DFT results

* Ta$_2$NbC$_3$ (Immm), (0 0 1) slab, 9.5 Å film: PBE density of states within about 0.2 eV of the Fermi level 0.407 states/eV per atom
* L10 NiCu (P4/mmm), (110) surface, 13.8 Å film: r²SCAN (remark: doubtful) density of states within about 0.2 eV of the Fermi level 1.157 states/eV per atom
* MoRuGe$_2$ (P2$_1$), (1 0 0) slab, 4.9 Å film: PBEsol (remark: doubtful) density of states within about 0.2 eV of the Fermi level 0.331 states/eV per atom
* BaPb$_3$ (R-3m), (0001) slab, 5.7 Å film: r²SCAN density of states within about 0.2 eV of the Fermi level 0.438 states/eV per atom
* TiRh (P-6m2): WC density of states within about 0.2 eV of the Fermi level 1.459 states/eV per atom, mean Fermi velocity 2.659 10⁵ m/s
* Hf$_2$CN (P4/mmm), (1 1 0) slab, 6.8 Å film: PBEsol density of states within about 0.2 eV of the Fermi level 0.262 states/eV per atom
* NiAs-type SnCu, (10-10) slab, 7.1 Å film: LDA density of states within about 0.2 eV of the Fermi level 0.509 states/eV per atom
* RhCo, (100) film, about 8 Å thick ({0001} on the underlying hexagonal axes), with Al for the outermost Co: PBEsol density of states within about 0.2 eV of the Fermi level 1.124 states/eV per atom, spin polarisation near the Fermi level -25.75 %, largest spin moment on one atom 1.672 μB
* rock-salt YBi (Fm-3m): r²SCAN density of states within about 0.2 eV of the Fermi level 0.118 states/eV per atom
* TiWNi$_2$ (P4/mmm), (1 1 0) slab, 5.6 Å film: PBE density of states within about 0.2 eV of the Fermi level 1.103 states/eV per atom, spin polarisation near the Fermi level 1.24 %, largest spin moment on one atom 0.561 μB
* PtNiGeSi (Pmc2$_1$), (0 1 0) slab, 11.8 Å film: PBE density of states within about 0.2 eV of the Fermi level 0.475 states/eV per atom
* PdCd$_3$, slab model of the (111) surface, about 7 Å thick, with Al for the outermost Cd: PBEsol (remark: doubtful) density of states within about 0.2 eV of the Fermi level 0.457 states/eV per atom
* hexagonal niobium disilicide: RPBE density of states within about 0.2 eV of the Fermi level 0.367 states/eV per atom
* Ni (nickel), slab model of the (0001) surface, about 12 Å thick: LDA density of states within about 0.2 eV of the Fermi level 2.004 states/eV per atom, spin polarisation near the Fermi level -82.48 %, largest spin moment on one atom 0.692 μB
* Ta$_2$NbGe$_3$Si$_3$ (C2): PBE density of states within about 0.2 eV of the Fermi level 0.364 states/eV per atom
* WMo2 (Fmmm): LDA density of states within about 0.2 eV of the Fermi level 0.571 states/eV per atom, mean Fermi velocity 7.536 10⁵ m/s
* hexagonal close-packed yttrium, (10-11) slab, 8.2 Å film: r²SCAN density of states within about 0.2 eV of the Fermi level 2.107 states/eV per atom
* WPb$_2$ (P6$_2$22), (0001) slab, 10.1 Å film: PBE density of states within about 0.2 eV of the Fermi level 0.774 states/eV per atom
* TaMo (Cmmm), (0 1 0) slab, 9.3 Å film: PBE density of states within about 0.2 eV of the Fermi level 0.818 states/eV per atom
* AlCu (P4/mmm), (1 1 0) slab, 7.9 Å film: PBE density of states within about 0.2 eV of the Fermi level 0.344 states/eV per atom
* TaSnSe4 (P2/m), sheet, 2 layers: optB88-vdW density of states within about 0.2 eV of the Fermi level 0.407 states/eV per atom
* ZrTaC2 (P4/mmm), (110) surface, 6.9 Å film: PBEsol density of states within about 0.2 eV of the Fermi level 0.280 states/eV per atom
* PdNiSi (P-62m), (10-10) slab, 21.2 Å film: r²SCAN density of states within about 0.2 eV of the Fermi level 0.267 states/eV per atom
* Pt$_2$Si$_3$ (P6$_3$/mmc), (0001) slab, 6.1 Å film: PBE (remark: doubtful) density of states within about 0.2 eV of the Fermi level 0.364 states/eV per atom